DFT results

NbIr3 (P63/mmc) by GAM => density of states within about 0.4 eV of the Fermi level 0.447 states/eV per atom
Ti4ZrV3C4 (R3m) by SG4 => density of states within about 0.4 eV of the Fermi level 0.785 states/eV per atom
Fe2Pd4CuPt (Cmmm) by vdW-DF-cx => density of states within about 0.4 eV of the Fermi level 0.784 states/eV per atom, spin polarisation near the Fermi level -41.38 %, largest spin moment on one atom 3.194 μB
Al$_7$GaN$_4$Sb$_4$ (No. 160) by SOGGA11 => density of states within about 0.4 eV of the Fermi level 0.287 states/eV per atom